a free-standing (101) film of 6 cation layers cut from anatase (I41/amd) TiO2, 2×1 cell, bare, doped with 1 N for O and 1 F for O per 39 Å² cell, dopants in the middle layers by one-shot HSE06 on r2SCAN+rVV10 orbitals and geometries (remark: not checked against measurements) → E_sol(N), HF and NH3 consumed, H2O released 1.429 eV per N